## BaI8 in Cmme
DFT-PBE results
volume: 75 Å³/atom

## tetragonal UFeGa5 in P4/mmm, tetragonal
DFT-r2SCAN results
magnetic moment: 0.0 μB/atom